{"compound": "elpasolite GaNaRb2F6", "method": "r²SCAN", "heat of formation [eV/atom]": -3.1}
{"compound": "Na3PO4 (trisodium phosphate)", "space_group": "P213", "method": "r²SCAN", "heat of formation [eV/atom]": -2.3, "experimental value": "Na3PO4 (P-421c): formation enthalpy -1917.4 kJ/mol (298 K)"}
{"compound": "Al2Zn3Ca", "space_group": "P6/mmm", "method": "r²SCAN", "heat of formation [eV/atom]": -0.2}
{"compound": "Al3AgSc", "space_group": "Cmmm", "method": "r²SCAN", "heat of formation [eV/atom]": -0.2}